{"compound": "•Ga≡N3 defect near the Al2O3/Al0.25Ga0.75N(0001) interface", "system": "0.9 Å into the Al0.25Ga0.75N from interface 1, the Ga face, (0001), of Al0.25Ga0.75N against Al2O3, total charge 0, reaction: Ga-H + H′2 → Ga-H′ + HH′", "method": "RPBE", "remark": "one path at one site in one model; not checked against measurements", "energy of the reaction's starting structure, taking the isolated uncharged passivated site plus H2 in vacuum as zero [eV]": 1.31, "energy of the transition state with respect to a lone neutral passivated site and a free H2 molecule [eV]": 2.39, "ΔE of the final state (reference: passivated site alone at q = 0 and free H2) [eV]": 0.91}
{"compound": "interface between SiO2 and Si(001)", "system": "Si dangling bond (backed by three Si, a model of the Pb1 centre) near the interface, 0.6 Å into the Si from interface 2, total charge 0, reaction: Si-H + H′2 → Si-H′ + HH′", "method": "r2SCAN+rVV10", "remark": "one path at one site in one model; the same calculation in HSE06 missed its lab check", "energy of the reaction's starting structure, taking the isolated uncharged passivated site plus H2 in vacuum as zero [eV]": 0.25, "energy of the transition state with respect to a lone neutral passivated site and a free H2 molecule [eV]": 2.75, "ΔE of the final state (reference: passivated site alone at q = 0 and free H2) [eV]": 0.06}
{"compound": "trivalent Si center back-bonded to two N atoms and one O atom near the Si(001)/Si4O5N2 interface", "system": "1.9 Å into the amorphous Si4O5N2 from interface 1, total charge 0, reaction: Si-H + H′2 → Si-H′ + HH′", "method": "r2SCAN+rVV10", "remark": "one path at one site in one model; not checked against measurements", "energy of the reaction's starting structure, taking the isolated uncharged passivated site plus H2 in vacuum as zero [eV]": -0.13, "energy of the transition state with respect to a lone neutral passivated site and a free H2 molecule [eV]": 2.61, "ΔE of the final state (reference: passivated site alone at q = 0 and free H2) [eV]": -0.13}
{"compound": "Si_3≡C• defect near the interface of SiO2 on the polar faces of 4H-SiC", "system": "0.8 Å into the 4H-SiC from interface 2, the C face, (000-1), of 4H-SiC against SiO2, total charge 0, reaction: C-H + H′2 → C-H′ + HH′", "method": "r2SCAN", "remark": "one path at one site in one model; the same calculation in HSE06 missed its lab check", "energy of the reaction's starting structure, taking the isolated uncharged passivated site plus H2 in vacuum as zero [eV]": 0.01, "energy of the transition state with respect to a lone neutral passivated site and a free H2 molecule [eV]": 3.40, "ΔE of the final state (reference: passivated site alone at q = 0 and free H2) [eV]": 0.08}
{"compound": "near-interface N-Si2 dangling bond in the Si3N4/Si(001) system", "system": "3.3 Å into the amorphous Si3N4 from interface 1, total charge 0, reaction: N-H + H′2 → N-H′ + HH′", "method": "r2SCAN+rVV10", "remark": "one path at one site in one model; not checked against measurements", "energy of the reaction's starting structure, taking the isolated uncharged passivated site plus H2 in vacuum as zero [eV]": 0.38, "energy of the transition state with respect to a lone neutral passivated site and a free H2 molecule [eV]": 3.27, "ΔE of the final state (reference: passivated site alone at q = 0 and free H2) [eV]": 0.07}
{"compound": "Ga dangling bond back-bonded to three N atoms near the interface of Si3N4 on the polar faces of GaN", "system": "0.6 Å into the GaN from interface 1, the Ga face, (0001), of GaN against Si3N4, total charge 0, reaction: Ga-H + H′2 → Ga-H′ + HH′", "method": "r2SCAN", "remark": "one path at one site in one model; not checked against measurements", "energy of the reaction's starting structure, taking the isolated uncharged passivated site plus H2 in vacuum as zero [eV]": 0.82, "energy of the transition state with respect to a lone neutral passivated site and a free H2 molecule [eV]": 1.99, "ΔE of the final state (reference: passivated site alone at q = 0 and free H2) [eV]": 0.82}
{"compound": "threefold-coordinated N with a dangling bond (bonded to three Ga) near the Al2O3/GaN(0001) interface", "system": "1.1 Å into the GaN from interface 2, the N face, (000-1), of GaN against Al2O3, total charge 0, reaction: N-H + H′2 → N-H′ + HH′", "method": "r2SCAN+rVV10", "remark": "one path at one site in one model; not checked against measurements", "energy of the reaction's starting structure, taking the isolated uncharged passivated site plus H2 in vacuum as zero [eV]": 0.86, "energy of the transition state with respect to a lone neutral passivated site and a free H2 molecule [eV]": 2.67, "ΔE of the final state (reference: passivated site alone at q = 0 and free H2) [eV]": 0.86}
{"compound": "Si dangling bond (Si₂O back-bonds) near the interface of SiO2 with Si0.75Ge0.25(001) strained to the Si lattice", "system": "0.7 Å into the Si0.75Ge0.25 from interface 2, total charge 0, reaction: Si-H + H′2 → Si-H′ + HH′", "method": "HISS", "remark": "one path at one site in one model; the same calculation in HSE06 missed its lab check", "energy of the reaction's starting structure, taking the isolated uncharged passivated site plus H2 in vacuum as zero [eV]": 0.73, "energy of the transition state with respect to a lone neutral passivated site and a free H2 molecule [eV]": 2.39}